Simulation summary

| Formula | Symmetry | Functional | Mean density of states in a window of roughly ±0.2 eV centred on EF [states/eV per atom] | Maximum atom-resolved spin moment [μB] | Magnitude of the largest atomic orbital magnetic moment [μB] |
|---|---|---|---|---|---|
| CaTiCu2 | P4/mmm, no. 123 | PBEsol+SOC | 0.960 | 0.265 | 0.003 |